Simulation summary

MgNi2O4 in I41/amd / r2SCAN+U / energy of formation -1.56 eV per atom
Sr$_3$Ta$_4$O$_{12}$ in Im$\bar{3}$m / r2SCAN / shear modulus 109 GPa / Young's modulus 275 GPa
CrV$_2$O$_5$ in Cc / r2SCAN+U / largest atomic moment 2.43 μB / magnetisation 0.86 T / lead of parallel spins over the best other order 5 meV per magnetic atom
Zn$_8$NiTa$_{15}$N$_{32}$ in C2 / r2SCANh / calculated band gap 0.00 eV
CdAsP in P4$_3$2$_1$2 / r2SCAN / shear modulus 26 GPa / Young's modulus 67 GPa
Ba$_5$Tl$_2$I$_2$ in Cmce / r2SCAN+rVV10 / energy of formation -1.01 eV per atom
BiSc$_{31}$O$_{32}$(O$_2$)$_{16}$ in Cm / r2SCAN / net moment 0.00 μB per atom
ReB2-type MnB$_2$ in P6$_3$/mmc / r2SCAN / net moment 0.00 μB per atom [lab value: MnB2 (AlB2 type, P6/mmm): saturation moment per atom 0.0633 μB]